Calculations on La4FeIn [Immm] with r2SCAN yield an avg. Bader charge (La) of 0.78 e, an avg. Bader charge (Fe) of -1.30 e and an avg. Bader charge (In) of -1.81 e.
Calculations on trigonal lanthanum palladium silicide La2Pd6Si [P-3m1, No. 164] with r2SCAN yield an avg. Bader charge (La) of 1.58 e, an avg. Bader charge (Pd) of -0.63 e and an avg. Bader charge (Si) of 0.63 e.